Computed values

InAgRbCsBr₆ [F-43m] by GGA-PBEsol (remark: doubtful: the cell and its end members may not have kept one structure) => ΔH_mix relative to Cs₂AgInBr₆ (Fm-3m) and Rb₂AgInBr₆ (Fm-3m) 0.181 meV per atom